DFT-r2SCAN run on InGaZnO4 quenched into the amorphous state at 3 K ps⁻¹, O atom (neighbours Ga at 1.90 Å (which has 4 O), Ga at 1.98 Å (5 O), In at 2.20 Å (5 O), In at 2.23 Å (5 O); 2.24 Å from the defect) at an O vacancy (charge +2; the missing O was bonded to 3 In; nearest metals In at 1.9 Å, In at 2.3 Å, In at 2.3 Å, Ga at 3.0 Å and Ga at 3.5 Å) (remark: not checked against measurements; a learned potential made the glass; without the cell's charged background, about 0.2 eV higher per unit of positive charge; with the core hole its sign may differ) finished: initial-state O 1s binding-energy shift (relative to its element's mean in the defect-free film) = 0.79 eV, initial-state O 1s binding-energy shift (relative to the same atom without the defect) = 1.03 eV